* Ga3In3P2Sb4 (space group Cm), -3% biaxial strain in the (001) plane: PET-OMat-S (machine-learned potential) energy relative to the unstrained cell 17.45 meV/atom, mean in-plane stress, positive in tension -3.192 GPa
* Cs₂H₂Te (space group C2/c): PET-OMat-S (machine-learned potential) formation energy -0.7 eV/atom
* cubic lanthanum cobalt oxide (space group Pm-3m): PBEsol+SOC density of states within about 0.2 eV of the Fermi level 0.836 states/eV per atom, largest orbital moment on one atom, in size 0.126 μB
* HfInTe₂ (space group R-3m): DFT-r2SCAN density of states within about 0.2 eV of the Fermi level 0.508 states/eV per atom, mean Fermi velocity 5.663 10⁵ m/s